Computed values

Formula & Space group & Theory & Remark & Enthalpy of mixing ΔH$_{mix}$ from the Pm$\bar{3}$m end members NbO and SbO [meV atom⁻¹] \\
\hline
NbO$_{6}$Sb$_{5}$ & I4/mmm, #139 & r²SCAN+rVV10 & doubtful: the cell and its end members may not have kept one structure & 35.8 \\